compound	symmetry	system	experiment	method	remark	result
W4Ge3Si5	Cm	-	-	LDA	-	DOS within ~0.4 eV of EF 0.176 states/eV per atom
trigonal Cd2Mg4S3Se3	P3m1	-	-	r2SCAN	-	K0 55 GPa
trigonal MgBi2O6	P-31m	-	MgBi2O6 (trirutile, P42/mnm): band gap 1.61 eV	HSE06	-	calculated E_gap 1.75 eV
tetragonal Sr6AgIn	I4/mmm	uniaxially strained by +1.5% along [110]	-	PBEsol	-	atomic volume 41.3 Å3/atom
tetragonal Ca2Co3As4	P4mm	-	-	LAK	-	calculated E_gap 0.00 eV
orthorhombic CsAuMnTe2	Cmme	magnetic ordering: UUD	-	LDA	-	largest local magnetic moment (spin contribution) 4.290 Bohr magnetons; energy relative to the solution from a ferromagnetic initial guess -236.7 meV per Mn atom
ScGeBiTe4	-	two-dimensional crystal	-	HSE06	doubtful	electron affinity (EA) 4.92 eV
monoclinic PtTaNbTe6	Cm	-	-	r2SCAN+rVV10	-	cell length a 13.73 Å; cell parameter along the b axis 3.586 Å; c-axis length 11.27 Å; density 8.315 g/cm^3; average nearest-neighbor distance 2.713 Å; conventional-cell β 117.3 degrees